Simulation summary

Ba4TiN4 in #2, Ta atom occupying a Ti lattice site (Ta_Ti), host decomposition products as atomic reservoirs / r2SCAN with HSE06 band edges / formation energy with the Fermi level at midgap -0.54 eV
ordered Sr0.25Ca0.75Te in #65, H at an interstitial site (H_i), in the growth regime where the defect forms most readily / r2SCAN+rVV10 with HSE06 band edges / formation energy with the Fermi level at midgap 1.96 eV